At the r2SCAN+D3(BJ) level, Cd substituting for In (site 1 of 2) in In3Te4 (space group R-3m) (1 in 12) (remark: doubtful) shows a density of states within about 0.4 eV of the Fermi level of 0.207 states/eV per atom.